- reactant complex of the gas-phase oxidative addition Rh(acac)(CO) + CH3OH → RhH(CH3O)(acac)(CO), singlet; acac: acetylacetonate: r²SCAN-D4//ωB97X-D3(BJ) (remark: not checked against measurements) enthalpy at 298 K relative to the separated reactants -116.4 kJ/mol
- intermediate in the gas-phase ligand metathesis Ti(CH3)Cl3 + BH3 → TiH(CH3)Cl2 + BH2Cl, singlet state, old and new bonds both present: PW6B95-D3(BJ)//ωB97X-D3(BJ) (remark: not checked against measurements) enthalpy at 298 K relative to the separated reactants -73.0 kJ/mol
- intermediate in the gas-phase ligand metathesis MoO2I2 + BH3 → MoH(O)2I + BH2I, singlet, whose only reacting bonds are the old Mo-I and the new Mo-H, off the path: PW6B95-D3(BJ)//ωB97X-D3(BJ) (remark: not checked against measurements) enthalpy at 298 K relative to the separated reactants -112.0 kJ/mol
- reactant-side complex (gas-phase insertion, TaI5 + SiH2 → Ta(SiH2I)I4), calculated as a singlet: PW6B95-D3(BJ)//ωB97X-D3(BJ) (remark: not checked against measurements) enthalpy at 298 K relative to the separated reactants -148.9 kJ/mol
- intermediate in the gas-phase ligand metathesis TiBr4 + Al(CH3)3 → Ti(CH3)Br3 + Al(CH3)2Br, singlet state, old and new bonds both present: ωB97M-V//ωB97X-D3(BJ) (remark: not checked against measurements) enthalpy at 298 K relative to the separated reactants -24.9 kJ/mol
- product complex of the gas-phase ligand exchange Mo(CH2CHCH2)Cp(CO)2 + AlH3 → MoHCp(CO)2 + AlH2(CH2CHCH2), calculated as a singlet: ωB97M-V//ωB97X-D3(BJ) (remark: not checked against measurements) enthalpy at 298 K relative to the separated reactants -115.7 kJ/mol
- post-reaction complex of the ligand exchange TaCl5 + AlI3 → TaCl4I + AlClI2 in the gas phase, calculated as a singlet: ωB97M-V//ωB97X-D3(BJ) (remark: not checked against measurements) enthalpy at 298 K relative to the separated reactants -86.5 kJ/mol
- the product complex of the gas-phase silylation NiCp2 + SiH4 → Ni(SiH3)Cp + CpH, triplet: PW6B95-D3(BJ)//ωB97X-D3(BJ) (remark: not checked against measurements) enthalpy at 298 K relative to the separated reactants 114.4 kJ/mol
- intermediate of the gas-phase ligand exchange Ru(EtCp)2 + AlCl3 → Ru(EtCp)Cl + Al(EtCp)Cl2, singlet state, old and new bonds both present: ωB97M-V//ωB97X-D3(BJ) (remark: not checked against measurements) enthalpy at 298 K relative to the separated reactants 40.0 kJ/mol
- product complex of the gas-phase reaction CoCp(CO)2 + Si(CH3)(OSiH3)3 → Co(CH3)(CO)2 + Si(OSiH3)3(cyclo[CHCHCHCHCH]), singlet; second reactant: a molecular model of a methyl; surface modeled: a low-k organosilicate: PW6B95-D3(BJ)//ωB97X-D3(BJ) (remark: not checked against measurements) enthalpy at 298 K relative to the separated reactants 148.7 kJ/mol
- intermediate of the gas-phase ligand exchange Sc(MeCp)3 + AlH3 → ScH(MeCp)2 + AlH2(MeCp), singlet state, old and new bonds both present: PBE0-D3(BJ)//ωB97X-D3(BJ) (remark: not checked against measurements) enthalpy at 298 K relative to the separated reactants -143.5 kJ/mol
- reactant-side complex (gas-phase insertion, SiH2I2 + SiH2 → SiH2ISiH2I), calculated as a singlet: PBE0-D3(BJ)//ωB97X-D3(BJ) (remark: not checked against measurements) enthalpy at 298 K relative to the separated reactants -101.7 kJ/mol
- post-reaction complex of the ligand exchange In(CH3)3 + AlH3 → InH(CH3)2 + AlH2(CH3) in the gas phase, calculated as a singlet: PW6B95-D3(BJ)//ωB97X-D3(BJ) (remark: not checked against measurements) enthalpy at 298 K relative to the separated reactants -147.2 kJ/mol
- reactant complex of the gas-phase reaction Al(CH3)3 + Si(OH)3(Si(OH)3) → Al(Si(OH)3)(CH3)2 + Si(OH)3(CH3), singlet; second reactant: a molecular model of an oxygen vacancy, which is an Si-Si bond; surface modeled: silica: r²SCAN-D4//ωB97X-D3(BJ) (remark: not checked against measurements) enthalpy at 298 K relative to the separated reactants -88.7 kJ/mol
- reactant complex of the gas-phase reaction Hf(N(CH3)2)3Cp + Si(OH)(NH2)3 → Hf(OSi(NH2)3)(N(CH3)2)3 + CpH, singlet; second reactant: a molecular model of a silanol on nitride; surface modeled: silicon nitride: ωB97M-V//ωB97X-D3(BJ) (remark: not checked against measurements) enthalpy at 298 K relative to the separated reactants -39.3 kJ/mol
- intermediate of the gas-phase ligand exchange Rh(Me-amd)(CO)2 + BH3 → RhH(CO)2 + BH2N(C(CH3)(NCH3))(CH3), singlet, with both the old and the new bonds; Me-amd: N,N'-dimethylacetamidinate: PBE0-D3(BJ)//ωB97X-D3(BJ) (remark: not checked against measurements) enthalpy at 298 K relative to the separated reactants -239.9 kJ/mol
- the reactant complex of the gas-phase abstraction Ir(MeCp)(chd) + NH2 → Ir(cyclo[CH2CHCHCHCHCH])(MeCp) + NH3, doublet; chd: 1,3-cyclohexadiene: ωB97M-V//ωB97X-D3(BJ) (remark: not checked against measurements) enthalpy at 298 K relative to the separated reactants -86.3 kJ/mol
- product complex of the gas-phase reaction Hf(CH3O)3Cp + C6H5OH → Hf(OC6H5)(CH3O)2Cp + CH3OH, singlet; second reactant: a molecular model of a phenolic hydroxyl; surface modeled: an oxidised carbon mask, or a resist: r²SCAN-D4//ωB97X-D3(BJ) (remark: not checked against measurements) enthalpy at 298 K relative to the separated reactants -50.2 kJ/mol
- product complex of the gas-phase reaction CoCp(CO)2 + SiCl(OSiH3)3 → CoCl(CO)2 + Si(OSiH3)3(cyclo[CHCHCHCHCH]), singlet; second reactant: a molecular model of a chloride; surface modeled: silica: PBE0-D3(BJ)//ωB97X-D3(BJ) (remark: not checked against measurements) enthalpy at 298 K relative to the separated reactants 104.1 kJ/mol
- reactant complex of the gas-phase reaction Hf(CH3O)(MeCp)2(CH3) + C6H5OH → Hf(OC6H5)(MeCp)2(CH3) + CH3OH, singlet; second reactant: a molecular model of a phenolic hydroxyl; surface modeled: an oxidised carbon mask, or a resist: ωB97M-V//ωB97X-D3(BJ) (remark: not checked against measurements) enthalpy at 298 K relative to the separated reactants -42.0 kJ/mol
- intermediate in the gas-phase ligand metathesis HfI4 + AlCl3 → HfClI3 + AlCl2I, singlet state, old and new bonds both present: PBE0-D3(BJ)//ωB97X-D3(BJ) (remark: not checked against measurements) enthalpy at 298 K relative to the separated reactants -93.7 kJ/mol
- pre-reaction complex of the gas-phase oxidative addition NiCl2 + HCl → NiHCl3, on the triplet surface: ωB97M-V//ωB97X-D3(BJ) (remark: not checked against measurements) enthalpy at 298 K relative to the separated reactants -37.0 kJ/mol
- reactant complex of the gas-phase abstraction Ru(CH2CHCHCH2)(PhEt) + Cl → Ru(cyclo[C(CH2CH2)CHCHCHCHCH])(CH2CHCHCH2) + HCl, doublet; PhEt: ethylbenzene: r²SCAN-D4//ωB97X-D3(BJ) (remark: not checked against measurements) enthalpy at 298 K relative to the separated reactants -181.7 kJ/mol
- reactant complex of the gas-phase oxidative addition Rh(C2H4)(acac) + SiH2Cl2 → RhH(SiHCl2)(C2H4)(acac), singlet; acac: acetylacetonate: ωB97M-V//ωB97X-D3(BJ) (remark: not checked against measurements) enthalpy at 298 K relative to the separated reactants -80.2 kJ/mol